Computed values

Q: What does DSH give for tetragonal FeCuC$_5$N$_6$O [I4mm, No. 107] (under biaxial strain of +2.4% in the (001) plane, other dimensions fixed)?
A: The magnetic moment is 0.07 Bohr magnetons per atom.

Q: What does r2SCAN give for TiNiGe [P-6m2] (on the lattice of TiIrGe) (remark: doubtful)?
A: The magnetic moment is 0.03 Bohr magnetons per atom.

Task: estimate the optB86b-vdW result for BaMn2Sn2 [I4/mmm] (+0.75% shear strain between [100] and [001]).
Answer: magnetic moment 0.00 Bohr magnetons per atom

Q: What does AM05 give for CoSn [P21/m] (on the lattice of AuSn)?
A: The magnetic moment is 0.74 Bohr magnetons per atom.